Calculated properties

Compound, System, Functional, Remark, Most stable defect charge state at the valence-band edge of 4H-SiC [e], Stable charge state at the CBM of 4H-SiC [e]
"C DB backed by three Si atoms near the interface of SiO2 with the polar faces of 4H-SiC, interface model 3", "1.0 Å inside 4H-SiC from interface 2, SiO2/4H-SiC on the (000-1) C face", HISS, one site in one model; shallow levels aren't counted, 0.00, -1